DFT results

Compound & System & Theory & Remark & Si 2p3/2 XPS chemical shift referenced to the Si atom bonded to Si and 3 Cl in the free Si$_2$Cl$_6$ molecule [eV] & Si 2p3/2 BE shift due to initial-state effects (ref. Si bound to 3 Cl and Si in Si$_2$Cl$_6$ vapour) [eV] & Final-state contribution to the Si 2p3/2 core-level shift relative to Si bonded to 3 Cl and Si in gas-phase Si$_2$Cl$_6$ [eV] \\
\hline
hydroxylated α-cristobalite SiO$_2$(101) (single silanols, 4.9 OH/nm²) & Si atom (in Cl4H2NSi2; bonded to 3 Cl and Si) of the adsorbed product of the step O-Si(SiCl3)Cl2* + NH3 → O-Si(SiCl3)Cl(NH2)* + HCl (earlier: Si2Cl6 binds at O-H and loses Cl as HCl; SiCl3 = trichlorosilyl), adsorbate coverage of 0.61 per nm² & r²SCAN ΔSCF on r²SCAN+rVV10 geometries & not checked against measurements; the product may have lower forms & -0.41 & 0.09 & -0.50 \\